When the (110) surface of Co2Ni3Al2 (space group C2/m) (9.8 Å film) is calculated with WC (remark: doubtful: it includes the strain energy of another functional's geometry), the γ_surf is 2.78 J/m2.

When the (001) surface plane of CoNi (space group C2/m, no. 12) (slab thickness = 11.3 Å) is calculated with MACE-MPA-0 (machine-learned potential), the γ_surf is 2.34 J/m2.

When the (110) surface plane of V5CoPt4 (space group P4/mmm, no. 123) (slab thickness = 5.6 Å) is calculated with HSE06 (remark: doubtful: it includes the strain energy of another functional's geometry), the γ_surf is 2.87 J/m2.

When the (001) surface plane of Ta2WGe6 (space group C222, no. 21) (slab thickness = 13.4 Å) is calculated with r2SCAN, the γ_surf is 1.62 J/m2.

When the (101) surface of AuCuIn4 (space group P4/mmm) (7.4 Å film) is calculated with MACE-MPA-0 (machine-learned potential), the γ_surf is 0.52 J/m2.

When the (100) surface plane of Sr2Zr2Sb2OF2 (space group I4/mmm, no. 139) (slab thickness = 6.5 Å) is calculated with r2SCAN, the γ_surf is 1.05 J/m2.

When the (010) surface plane of PdGaF6 (space group P-1, no. 2) (slab thickness = 7.5 Å) is calculated with PET-MAD-S 1.6 (machine-learned potential), the γ_surf is 0.51 J/m2.

We ran r2SCAN on the (10-10) surface of SrMgAl4 (space group P6/mmm) (8.0 Å film) and found that its γ_surf is 1.00 J/m2.

When the (11-20) surface plane of CsScCdCl6 (space group P312, no. 149) (slab thickness = 13.3 Å) is calculated with r2SCAN+SOC (remark: doubtful: it includes the strain energy of another functional's geometry), the γ_surf is 0.19 J/m2.

We ran SevenNet-l3i5 (machine-learned potential) on the (010) surface plane of ZrVS4 (space group Pc, no. 7) (slab thickness = 12.0 Å) and found that its γ_surf is 0.67 J/m2.

When the (101) surface plane of Ta4PtNi (space group P4/mcc, no. 124) (slab thickness = 7.8 Å) is calculated with WC (remark: doubtful: it includes the strain energy of another functional's geometry), the γ_surf is 3.01 J/m2.

When the (100) surface of BaAg2InSe4 (space group I-42m) (3.6 Å film) is calculated with r2SCAN+D3(BJ)-ATM+SOC (remark: doubtful: it includes the strain energy of another functional's geometry), the γ_surf is 0.46 J/m2.

We ran TPSS on the (001) surface plane of wolframite InTaO4 (space group P2/c, no. 13) (slab thickness = 5.2 Å) (remark: doubtful: it includes the strain energy of another functional's geometry) and found that its γ_surf is 1.21 J/m2.

When the (110) surface plane of Zr2TiCu (space group P4/mmm, no. 123) (slab thickness = 4.3 Å) is calculated with r2SCAN, the γ_surf is 1.58 J/m2.

We ran LDA on the (11-20) surface plane of TiPdGe (space group P6_3mc, no. 186) (slab thickness = 8.4 Å) (remark: doubtful: it includes the strain energy of another functional's geometry) and found that its γ_surf is 2.07 J/m2.

When the (010) surface plane of Ag2SiTe3 (space group Cc, no. 9) (slab thickness = 19.9 Å) is calculated with HISS+SOC (remark: doubtful: it includes the strain energy of another functional's geometry), the γ_surf is 0.33 J/m2.